Simulation summary

tetragonal SnNiCo2 (P4/mmm, no. 123), lattice parameters set to Pd2NiSn values / GAM (remark: doubtful; without LO-TO splitting) / maximum zone-center phonon frequency (no LO-TO splitting) 208 cm⁻¹
orthorhombic BaBF5 (Pmn2_1, no. 31) / HSE06 / theoretical smallest valence-to-conduction band gap at the same k-point 9.887 eV
Sc2Zr3Co2 (C2/m) / HSE06 / DOS within ~0.2 eV of E_F 0.837 states/eV per atom
orthorhombic Pt4Hf3Ge4 (Immm, no. 71) / rSCAN (remark: doubtful: it includes the strain energy of another functional's geometry) / heat of formation -0.8 eV atom⁻¹
tetragonal Fe2UP2 (P4/nmm, no. 129), (001) in-plane biaxial strain of +1% / optB86b-vdW / theoretical band gap 0.0 eV
orthorhombic Ga3W2Ti (Cmmm, no. 65) / r²SCAN / mass density 11.33 g cm⁻³ / average distance from each atom to its closest neighbor 2.676 Å / cell parameter a 4.337 Å / lattice parameter b 10.03 Å / c-axis lattice parameter 4.212 Å / mean bond length between the W site and its 12 nearest neighbours 2.813 Å
cubic SnGd (Pm-3m, no. 221), lattice parameters set to LaSn values / PBEsol (remark: doubtful) / DOS within ~0.2 eV of E_F 1.843 states/eV per atom
ZnAgSb (P63mc) / SevenNet-0 (machine-learned potential) (remark: doubtful: it relaxed to a cell whose proportions differ from the given one's by over 8%) / average volume per atom 23 Å3/atom
HP1-SiS2 (P2_1/c, no. 14) / TASK / electron effective mass m* 0.75 mₑ
hexagonal PdNiSrSi (P6_3mc, no. 186) / PBEsol / DOS within ~0.2 eV of E_F 0.551 states/eV per atom / energy per atom referenced to the R3m structure -1.24 meV per atom
orthorhombic ordered Hf0.25Ti1.75N2O (Imm2, no. 44) / HSE06 / average volume per atom 14 Å3/atom
monoclinic WO2 (C2/c, no. 15) / r2SCAN+D3(BJ) / heat of formation -1.9 eV atom⁻¹ [lab value: WO2 (P21/c): formation enthalpy = -589.5 kJ/mol (298.15 K)]